reduced-density amorphous InGaZnO4 (ρ = 5.24 g cm⁻³), In atom (bonded to 5 O; 3.90 Å from the defect) at an O vacancy holding two H (charge 0; as two H on metals; the missing O was bonded to 2 Ga and 2 Zn; nearest metals Ga at 1.8 Å, Zn at 2.1 Å, Ga at 2.7 Å, Zn at 2.7 Å and Zn at 3.6 Å) | r2SCAN (remark: not checked against measurements; a learned potential made the glass; includes a lasting rearrangement of the glass; with the core hole its sign may differ) | initial-state In 1s core-level binding energy shift relative to the In average in the defect-free film: 0.00 eV | change in the atom's initial-state In 1s binding energy on introducing the defect: -0.17 eV